formula & space group & system & method & remark & ΔH$_{f}$ [eV per atom] & expt. \\
\hline
GeBiSbS4 & I-4m2 & - & PW91 & - & -0.20 & - \\
Al$_{8}$Ni$_{4}$Ca & I4/mmm, #139 & - & DFT-PBE & - & -0.53 & - \\
Zr$_{2}$TiGe & R$\bar{3}$m, #166 & - & SevenNet-l3i5 (machine-learned potential) & not the ground state & -0.30 & - \\
hexagonal InNi$_{2}$ & - & - & DFT (LDA) & doubtful: it includes the strain energy of another functional's geometry & -0.02 & - \\
Ga$_{2}$CO & P3m1, #156 & - & DFT-r2SCAN & - & -0.58 & - \\
InScN$_{2}$ & Cm, #8 & - & PET-MAD-S 1.6+D3(BJ) (machine-learned potential) & - & -1.14 & - \\
CsRbSnF6 & P-3m1 & P-3m1 order with 100% unlike pairs & DFT (LDA) & - & -2.90 & - \\
Zn$_{2}$Hg$_{2}$CdS$_{5}$ & Imm2, #44 & - & revTPSS & - & -0.42 & - \\
TiMoSe$_{3}$Te & P2$_{1}$/m, #11 & - & r²SCAN+rVV10 & doubtful: it includes the strain energy of another functional's geometry & -0.90 & - \\
CO2 & P6222 & - & DFT-PBE & - & -0.61 & - \\
water (H$_{2}$O) & I4$_{1}$/amd, #141 & - & SevenNet-l3i5+D3(BJ) (machine-learned potential) & - & -1.03 & H2O (ice, P63/mmc): formation enthalpy -292.72 kJ/mol (298 K) \\
BaMgB8 & Pmn21 & - & DFT-PBE & - & -0.05 & - \\
KH$_{2}$PO$_{3}$Te & Cm, #8 & - & DFT-r2SCAN & doubtful: it includes the strain energy of another functional's geometry & -1.44 & - \\
GaScAs$_{2}$O$_{8}$ & P$\bar{4}$, #81 & - & DFT-r2SCAN & - & -1.98 & - \\
CrW$_{2}$Ta$_{2}$Ti & C2/m, #12 & - & SevenNet-l3i5 (machine-learned potential) & - & -0.11 & - \\
C15 Au$_{2}$Na & - & - & vdW-DF-cx & - & -0.27 & - \\